Simulation summary

[r2SCAN meta-GGA] In2AlAs2Sb in P3m1, at 2 GPa (remark: without LO-TO splitting): top zone-centre optical mode = 329 cm-1
[GGA-PBEsol] hexagonal FeGe in P6/mmm, spins alternating (0001) planes (remark: doubtful: it includes the strain energy of another functional's geometry): ΔE relative to the FM-initialized calculation = -9.86 meV per Fe atom
[GGA-PBE] GeBiSbTe4, 2D sheet, -1% biaxial strain in its plane: E(ε) − E(0) = 1.508 meV per atom, avg. in-plane σ2D (tension > 0) = -1.070 N/m
[rVV10] TlGaSSe in P-6m2: ρ_calc = 5.886 g cm⁻³, avg. NN distance rNN = 2.590 Å, unit-cell parameter a = 3.924 Å, unit cell dimension c = 16.30 Å, mean distance d_avg of the 4 nearest atoms from the Tl site = 2.763 Å